DFT results

NiV3S6 (nickel vanadium sulfide) [P1] by r²SCAN → density 4.01 g/cm³, energy above competing phases 32 meV/atom, cohesive energy 4.65 eV/atom, states at Fermi level 0.10 per eV per atom
Cs2Sn5Br12 (cesium tin bromide) [Cmmm] by r2SCAN+rVV10 → formation energy -1.1 eV/atom
AlB2-type WB2 [P6/mmm] by r²SCAN → formation energy 0.0 eV/atom
PdPS (palladium phosphide sulfide) [Pbcn] by DD-r2SCANH with spin-orbit coupling → excess of the least direct gap over the band gap by DD-r2SCANH 0.17 eV